DFT results

- BaSrZrTiO6 in Pmm2: AM05 (remark: doubtful: it includes the strain energy of another functional's geometry) mixing enthalpy with respect to P4mm Ba2ZrTiO6 and P4mm Sr2ZrTiO6 2.995 meV per atom